{"compound": "ScAl3", "space_group": "Pm-3m", "system": "scandium-site sodium, chemical potentials bounded by the elemental phases or spontaneous vacancy formation, competing compounds not considered", "method": "PBEsol on r2SCAN geometries", "remark": "not checked against measurements", "solution energy (Al-rich, Na from bulk Na) [eV]": 0.72, "solution energy (Sc-rich, Na from bulk Na) [eV]": 2.61}